Simulation summary

## tetragonal ZnRu2W (space group P4/mmm)
r2SCAN+D3(BJ)-ATM results
mean atomic volume: 14.0 Å³/atom